{"formula": "corundum (aluminum(III) oxide)", "case": "defect pair of a Ca-for-Al substitution and interstitial Cu (Ca_{Al}–Cu_{i}), +1 charge state, S = 1/2, symmetry close to C1", "xc": "DD-PBE0 on HSE06 geometries", "net spin on all the Al atoms [electrons]": -0.01, "net spin on all the Ca atoms [electrons]": 0.00, "net spin on all the Cu atoms [electrons]": 0.73, "net spin on all the O atoms [electrons]": 0.27}
{"formula": "AlN (aluminium nitride)", "case": "defect pair of a Mg-for-Al substitution and a Sc-for-Al substitution (Mg_{Al}–Sc_{Al}), 0 charge state, S = 1/2, symmetry close to Cs", "xc": "PBEsol on HSE06 geometries", "net spin on all the Al atoms [electrons]": 0.01, "net spin on all the Mg atoms [electrons]": 0.02, "net spin on all the N atoms [electrons]": 0.96, "net spin on all the Sc atoms [electrons]": 0.01}